{"compound": "amorphous SiO₂ with a surface OH density of 4.1 nm⁻²", "system": "band of the bend of OH bonded to Si (mixed with the Si-O stretch of OH bonded to Si; motion of the slab's own bonds; the 2nd highest in wavenumber of 3 such; one mode per cell) at the reacting site before the step O-H* + (O)2Hf(C5H5)(NMe2)* → (O)3Hf(C5H5)* + HNMe2 (earlier: HfCp(NMe2)3 binds at O-H and loses NMe2 as HNMe2, then the grafted group loses NMe2 as HNMe2 to another O-H), slab model with a cell area of 1.5 nm²", "method": "GGA-PBEsol", "remark": "not checked against measurements; one small patch, and a learned potential made the glass", "IIR per cell (E ⊥ surface) [km/mol]": 4.1}